At the DFT (PBEsol) level, CsMnCoCl6 [P312, no. 149] (remark: doubtful) shows an effective mass of electrons of 4.37 m₀.

At the HSE06+D3(BJ) level, C2H6Hg2O6S2 [C2/c, no. 15] (P = 1.5 GPa) shows an effective mass of electrons of 0.64 m₀.

At the DFT (PBEsol) level, Sr2Ta2O7 [Cmc21, no. 36] (-1.5% strain applied along the [010] axis) shows an effective mass of electrons of 0.71 m₀.

According to DFT (r2SCAN), CuNiSbS3 [P212121] (+1% biaxial strain in the (001) plane, other dimensions held) has an effective mass of electrons of 0.58 m₀.

At the DFT (r2SCAN) level, BaLaO6I [P312, no. 149] shows an effective mass of electrons of 0.61 m₀.

According to hybrid DFT (HSE06), LaTaN2O [P4mm, no. 99] has an effective mass of electrons of 0.22 m₀.

At the TPSS level, Pb2MoWO8 [I-4] shows an effective mass of electrons of 1.09 m₀.

At the r2SCAN+rVV10 level, CHN5O3 [Cc, no. 9] (remark: doubtful) shows an effective mass of electrons of 7.66 m₀.

According to LDA+U, CsK2MnS4 [I-42m, no. 121] (remark: doubtful) has an effective mass of electrons of 2.23 m₀.

According to vdW-DF-cx, C2H3P [Cmc21, no. 36] (at the lattice parameters of C2H3As) has an effective mass of electrons of 1.43 m₀.

According to hybrid DFT (HSE06), rhombohedral LaAlO3 [R-3c] (+1.2% shear strain between [1-100] and [11-20]) has an effective mass of electrons of 0.53 m₀.

According to hybrid DFT (HSE06), tetragonal perovskite SrHfO3 has an effective mass of electrons of 0.58 m₀.

According to rev-vdW-DF2, SbB3N4 [Cm, no. 8] (at the lattice parameters of AlB3N4) has an effective mass of electrons of 0.59 m₀.

At the hybrid DFT (HSE06) level, LiFeBr2I2 [C2, no. 5] (+0.75% equibiaxial strain in (001)) shows an effective mass of electrons of 7.52 m₀.

According to DFT (r2SCAN), LiTiIrSn [F-43m, no. 216] (at the lattice parameters of LiHfIrSn) has an effective mass of electrons of 0.94 m₀.

At the DFT (PBEsol) level, AlAsO4 [C2221, no. 20] (-3% equibiaxial strain in (001)) shows an effective mass of electrons of 0.53 m₀.

At the DFT (PBEsol) level, In2S3 [R-3c] (+0.75% uniaxial strain along [0001]) shows an effective mass of electrons of 0.07 m₀.

At the SCAN+rVV10 level, MgCdHg2S4 [Pmm2] shows an effective mass of electrons of 0.12 m₀.

According to HISS, KIrS2 [P-3m1] has an effective mass of electrons of 0.44 m₀.

According to hybrid DFT (HSE06), Cs2La2TeSe3 [P3m1, no. 156] (+2% equibiaxial strain in (11-20)) (remark: doubtful) has an effective mass of electrons of 0.55 m₀.

According to WC, RbScS2 [P63/mmc, no. 194] has an effective mass of electrons of 0.67 m₀.

At the SCAN level, W3Se2Te4 [P3m1, no. 156] (-0.8% strain applied along the [1-100] axis) shows an effective mass of electrons of 0.40 m₀.

According to DFT (LDA), RbSc2TlSe4 [P-6m2] has an effective mass of electrons of 0.78 m₀.

At the DFT (LDA) level, AuCl3 [P21/c] shows an effective mass of electrons of 1.79 m₀.